Calculated properties

| formula | symmetry | theory | result |
|---|---|---|---|
| As₃Ca₂Cd₂ | C2/m | r2SCAN shifted to the HSE06 gap | refractive index n (λ → ∞) 3.32; ε∞ 11.0; refractive index at 589 nm 3.94; static electronic birefringence 0.175; Δn at 589 nm 0.556; threshold energy for direct absorption of 1 per micrometer 1.08 eV |
| double perovskite Cs2NaFeCl6 | Fm-3m | r2SCAN+U+rVV10 shifted to the HSE06 gap | refractive index n (λ → ∞) 1.80; ε∞ 3.25; refractive index at 589 nm 1.87; Abbe coefficient 13; threshold energy for direct absorption of 1 per micrometer 3.28 eV; calculated energy difference ΔE (absorption onset minus band gap) 0.17 eV |